Crystal; Space group; Functional; Remark; Heat of formation [eV/atom]
magnesium tin oxide (MgSnO2); Ama2; r²SCAN; -; -1.93
Mg3Ir2RhIn3 intermetallic; P-62m; DFT-LDA; doubtful: it includes the strain energy of another functional's geometry; -0.33